Calculated properties

Calculations on a surface Si atom (bonded to 3 Si, and to Si of the adsorbate; 1.1 Å below the adsorbate-free surface's top heavy atom) beside reacted SiCl2 (inserted into a surface Si-Si bond) on Si(100)-(2×1), with one H on each dimer atom (coverage 0.85 per nm²) with r²SCAN+rVV10 (remark: other products may be lower) yield a minimum Si–Si bond length of 2.33 angstrom, an upper end of the Si–Si bond-length range of 2.38 angstrom and a Si–Si bond length to the adsorbate of 2.36 angstrom.